Relaxed structures from a DFT study of one impact of a neutral 25 eV Ar atom on α-cristobalite SiO2(101) with 4.9 single silanols per nm²; incident along the normal, on a line that passes 0.60 Å from H 0.1 Å above the top and 1.31 Å from O 0.3 Å below the top

They can include metastable forms, forms that only their symmetry keeps from distorting, and reference structures, such as a clean host or a free molecule. Many lattices were held, and may come from another functional. Learned potentials proposed many of the starting structures, and made any amorphous part.

A slab (16 H, 64 O and 32 Si atoms), relaxed in r2SCAN with the first 40 atoms held:
112
Lattice="12.8567 0 0 -2.0524 12.6918 0 0 0 22.3" pbc="T T F"
H 7.08 2.814 2
H 3.353 5.987 2
H -0.375 9.16 2
H 8.755 12.333 2
H 1.73 0.184 2.474
H 10.859 3.357 2.474
H 7.132 6.53 2.474
H 3.405 9.703 2.474
O 5.86 1.102 3.332
O 2.133 4.275 3.332
O 11.262 7.448 3.332
O 7.535 10.621 3.332
Si 6.589 2.542 3.355
Si 2.862 5.715 3.355
Si -0.866 8.888 3.355
Si 8.264 12.061 3.355
Si 2.254 0.294 3.843
O 9.266 0.518 3.773
Si 11.383 3.467 3.843
O 5.539 3.691 3.773
Si 7.656 6.64 3.843
O 1.812 6.864 3.773
Si 3.929 9.813 3.843
O 10.941 10.037 3.773
O 0 2.816 3.898
O 9.129 5.989 3.898
O 5.402 9.162 3.898
O 1.675 12.335 3.898
Si 5.232 0.017 4.345
O 2.383 1.84 4.29
Si 1.505 3.19 4.345
O 11.512 5.013 4.29
Si 10.634 6.363 4.345
O 7.785 8.186 4.29
Si 6.907 9.536 4.345
O 4.058 11.358 4.29
O 7.806 2.577 4.414
O 4.078 5.75 4.414
O 0.351 8.923 4.414
O 9.48 12.096 4.414
Si 9.107 1.722 4.863
O 10.415 2.675 4.879
Si 5.379 4.895 4.863
O 6.687 5.848 4.879
Si 1.652 8.068 4.863
O 2.96 9.021 4.879
Si 10.782 11.241 4.863
O -0.767 12.194 4.879
O 5.269 0.636 5.834
O 1.543 3.811 5.834
O 10.672 6.982 5.834
O 6.945 10.156 5.834
O 8.896 1.184 6.378
O 5.17 4.355 6.378
O 1.443 7.53 6.378
O 10.572 10.701 6.378
Si 4.591 0.409 7.278
O 0.062 2.171 7.27
Si 0.863 3.583 7.276
O 9.192 5.344 7.276
Si 9.994 6.755 7.278
O 5.464 8.517 7.272
Si 6.266 9.928 7.277
O 1.738 11.689 7.276
O 3.575 1.629 7.59
O -0.152 4.803 7.59
O 8.978 7.975 7.59
O 5.25 11.148 7.591
Si 9.379 1.378 7.92
Si 5.652 4.55 7.919
Si 1.925 7.724 7.92
Si 11.054 10.896 7.919
O 10.852 0.76 8.154
O 7.125 3.933 8.156
O 3.398 7.106 8.155
O -0.33 10.279 8.156
O 9.507 2.936 8.343
O 5.781 6.108 8.341
O 2.053 9.282 8.344
O -1.674 12.455 8.341
O 5.748 0.425 8.412
Si 12.394 1.142 8.421
O 2.019 3.596 8.411
Si 8.666 4.315 8.426
O 11.15 6.77 8.412
Si 4.94 7.488 8.422
O 7.423 9.943 8.411
Si 1.212 10.661 8.426
Si 3.349 2.735 8.761
Si -0.377 5.909 8.762
Si 8.751 9.081 8.761
Si 5.024 12.254 8.762
O 8.332 0.581 8.866
O 4.604 3.754 8.864
O 0.878 6.927 8.865
O 10.007 10.1 8.865
O -0.27 1.823 9.896
O 8.858 4.996 9.9
O 5.135 8.168 9.897
O 1.404 11.342 9.9
O 3.04 1.997 10.18
O -0.685 5.17 10.181
O 8.443 8.343 10.18
O 4.714 11.516 10.181
H 3.376 1.092 10.301
H 0.634 1.757 10.256
H -0.347 4.267 10.302
H 9.763 4.932 10.261
H 8.777 7.437 10.299
H 6.039 8.101 10.257
H 5.046 10.61 10.301
H 2.308 11.279 10.261

A slab after an impact (1 Ar, 16 H, 64 O and 32 Si atoms), relaxed in r2SCAN with the first 40 atoms held:
113
Lattice="12.8567 0 0 -2.0524 12.6918 0 0 0 22.3" pbc="T T F"
H 7.08 2.814 2
H 3.353 5.987 2
H -0.375 9.16 2
H 8.755 12.333 2
H 1.73 0.184 2.474
H 10.859 3.357 2.474
H 7.132 6.53 2.474
H 3.405 9.703 2.474
O 5.86 1.102 3.332
O 2.133 4.275 3.332
O 11.262 7.448 3.332
O 7.535 10.621 3.332
Si 6.589 2.542 3.355
Si 2.862 5.715 3.355
Si -0.866 8.888 3.355
Si 8.264 12.061 3.355
Si 2.254 0.294 3.843
O 9.266 0.518 3.773
Si 11.383 3.467 3.843
O 5.539 3.691 3.773
Si 7.656 6.64 3.843
O 1.812 6.864 3.773
Si 3.929 9.813 3.843
O 10.941 10.037 3.773
O 0 2.816 3.898
O 9.129 5.989 3.898
O 5.402 9.162 3.898
O 1.675 12.335 3.898
Si 5.232 0.017 4.345
O 2.383 1.84 4.29
Si 1.505 3.19 4.345
O 11.512 5.013 4.29
Si 10.634 6.363 4.345
O 7.785 8.186 4.29
Si 6.907 9.536 4.345
O 4.058 11.358 4.29
O 7.806 2.577 4.414
O 4.078 5.75 4.414
O 0.351 8.923 4.414
O 9.48 12.096 4.414
O -0.772 12.121 4.775
Si 9.097 1.715 4.854
O 10.415 2.659 4.881
Si 5.389 4.896 4.864
O 6.686 5.857 4.867
Si 1.657 8.069 4.871
O 2.955 9.032 4.873
Si 10.761 11.226 4.861
O 10.675 7.005 5.829
O 6.999 10.228 5.799
O 5.318 0.587 5.871
O 1.439 3.715 5.883
O 8.81 1.139 6.34
O 5.274 4.368 6.392
O 1.534 7.532 6.401
O 10.579 10.77 6.408
Ar 2.078 0.763 6.851
O 5.585 8.583 7.207
O 9.409 5.297 7.344
Si 10.104 6.754 7.319
Si 6.41 9.969 7.273
Si 0.958 3.602 7.428
Si 4.974 0.536 7.454
O 10.953 0.631 7.735
O 0.037 4.89 7.74
O 9.013 7.873 7.728
O 5.405 11.151 7.692
Si 9.487 1.291 7.801
O 4.236 1.929 7.797
O 0.052 2.309 7.765
O 2.088 11.869 7.756
Si 5.846 4.678 7.889
Si 2.066 7.756 7.93
O -0.163 10.456 7.937
Si -1.715 10.894 7.932
O 7.266 3.955 8.148
O 3.552 7.144 8.129
O 9.629 2.844 8.199
O 6.047 6.252 8.155
O 2.145 9.315 8.339
O 2.254 3.591 8.392
Si 8.835 4.229 8.425
O 11.323 6.897 8.381
Si 5.101 7.545 8.356
O 7.61 9.963 8.361
O 6.208 0.564 8.489
Si 12.269 1.062 8.561
Si 1.322 10.687 8.551
O -1.777 12.38 8.587
Si -0.243 6.038 8.841
Si 8.872 9.067 8.813
Si 3.669 2.981 8.877
O 1.062 6.985 8.948
O 10.243 9.924 8.873
Si 5.336 12.233 8.899
O 8.712 0.467 8.956
O 4.768 4.162 8.98
O 5.289 8.183 9.846
O 9.059 4.777 9.939
O 12.013 1.595 10.079
O 1.262 10.972 10.148
H 9.984 4.796 10.249
H 6.201 8.185 10.195
O 3.403 2.317 10.341
O -0.671 5.398 10.285
O 8.456 8.522 10.295
H 4.884 10.588 10.348
O 5.135 11.527 10.34
H 0.972 11.852 10.431
H 11.601 0.978 10.701
H -0.109 4.699 10.653
H 9.066 7.923 10.751
H 4.189 2.198 10.892
